{"formula": "amorphous InGaZnO4", "case": "O atom (bonded to 2 In and 2 Ga at 1.90 to 2.26 Å), defect-free, quenched sample 8", "xc": "LAK on r2SCAN geometries", "remark": "such values missed their lab check; a learned potential made the glass", "C_Q (e²qQ/h) of ¹⁷O [MHz]": 2.34}